First-principles data

## monoclinic Y6SiTe3S2 (C2/m)
PET-OMat-S (machine-learned potential) results
softest optical mode frequency at q = 0 (negative if unstable): 75.43 cm^-1

## cubic Cs2TaI6 (Fm-3m)
PBEsol results
softest optical mode frequency at q = 0 (negative if unstable): 24.02 cm^-1

## Sr4ZnIn (P4/mmm)
PBEsol results
softest optical mode frequency at q = 0 (negative if unstable): 35.26 cm^-1

## hexagonal Hf4ZnAlN2 (P-6m2)
PET-OMat-S (machine-learned potential) results
softest optical mode frequency at q = 0 (negative if unstable): 46.53 cm^-1

## Co3AuSn2 (P-3m1)
PBEsol results
softest optical mode frequency at q = 0 (negative if unstable): 102.3 cm^-1

## Ca3Al2O6 (I4/mmm)
rigid-ion Morse (force field) results
softest optical mode frequency at q = 0 (negative if unstable): 112.2 cm^-1

## Mg3Ir2PdIn3 (P-62m)
PET-OMat-S (machine-learned potential) results
softest optical mode frequency at q = 0 (negative if unstable): 65.33 cm^-1

## tetragonal Ti3MnPd4 (P4/mmm)
r²SCAN results
softest optical mode frequency at q = 0 (negative if unstable): 66.51 cm^-1

## tetragonal Sc2HfIn (P4/mmm)
PBEsol results
softest optical mode frequency at q = 0 (negative if unstable): 93.62 cm^-1

## trigonal LaIrSbO6 (P312)
MACE-MPA-0 (machine-learned potential) results
softest optical mode frequency at q = 0 (negative if unstable): 106.4 cm^-1

## tetragonal Nb2Ru3Al (P4/mmm)
PBEsol results
softest optical mode frequency at q = 0 (negative if unstable): 94.63 cm^-1

## monoclinic TiAlV2C4 (C2/m)
MACE-MPA-0 (machine-learned potential) results
softest optical mode frequency at q = 0 (negative if unstable): 148.5 cm^-1

## tetragonal Fe2CoPtNi2 (P4mm)
PBEsol results
softest optical mode frequency at q = 0 (negative if unstable): 79.20 cm^-1

## orthorhombic Ni5In (Cmmm)
r²SCAN results
remark: doubtful
softest optical mode frequency at q = 0 (negative if unstable): 130.9 cm^-1

## tetragonal CoNi4Cu (P4/mmm)
EAM (force field) results
softest optical mode frequency at q = 0 (negative if unstable): 105.8 cm^-1

## tetragonal WCo8 (I4/mmm)
PBEsol results
softest optical mode frequency at q = 0 (negative if unstable): 138.9 cm^-1

## rhombohedral Ba2Pd6CuP (R-3m)
PET-OMat-S (machine-learned potential) results
softest optical mode frequency at q = 0 (negative if unstable): 24.43 cm^-1

## tetragonal ordered Zr0.8Ti0.2N (I4/m)
MACE-MPA-0 (machine-learned potential) results
softest optical mode frequency at q = 0 (negative if unstable): 129.3 cm^-1

## monoclinic ordered Mg0.5Hg0.5S (Cm)
PET-OMAD-S (machine-learned potential) results
softest optical mode frequency at q = 0 (negative if unstable): 46.77 cm^-1

## Bi5SbS2Te7 (Cm)
MACE-MPA-0+D3(BJ) (machine-learned potential) results
softest optical mode frequency at q = 0 (negative if unstable): 36.50 cm^-1

## tetragonal CdIn2GeAs4 (I-42m)
PBEsol results
softest optical mode frequency at q = 0 (negative if unstable): 45.37 cm^-1

## trigonal ordered Sr0.5Ca0.5AuGa (P-3m1)
PET-MAD-S 1.6 (machine-learned potential) results
softest optical mode frequency at q = 0 (negative if unstable): 54.51 cm^-1

## tetragonal Sr3Ca4 (I4/mmm)
WC results
softest optical mode frequency at q = 0 (negative if unstable): 50.83 cm^-1

## tetragonal AgZn4 (I4/mmm)
PBEsol results
softest optical mode frequency at q = 0 (negative if unstable): 61.76 cm^-1

## monoclinic PtSnNb2S8 (Pm)
rVV10 results
softest optical mode frequency at q = 0 (negative if unstable): 59.26 cm^-1

## tetragonal Sr2CoPtO6 (I4/m)
r²SCAN results
remark: doubtful: it relaxed to a cell whose proportions differ from the given one's by over 8%
softest optical mode frequency at q = 0 (negative if unstable): -955.6 cm^-1

## monoclinic Au6Ag2Zn3 (C2/m)
PET-OMat-S (machine-learned potential) results
softest optical mode frequency at q = 0 (negative if unstable): 34.11 cm^-1

## cubic TiMo2Al (F-43m)
PBEsol results
softest optical mode frequency at q = 0 (negative if unstable): 155.2 cm^-1

## tetragonal Ag8Ga (I4/mmm)
SevenNet-l3i5 (machine-learned potential) results
softest optical mode frequency at q = 0 (negative if unstable): 67.24 cm^-1

## monoclinic TiWO5 (Cm)
PBEsol results
softest optical mode frequency at q = 0 (negative if unstable): 82.12 cm^-1

## trigonal Co2NiCu (P3m1)
SevenNet-0 (machine-learned potential) results
softest optical mode frequency at q = 0 (negative if unstable): 62.60 cm^-1

## Mg2Cd2ZnS5 (Imm2)
MACE-MPA-0+D3(BJ) (machine-learned potential) results
softest optical mode frequency at q = 0 (negative if unstable): 38.36 cm^-1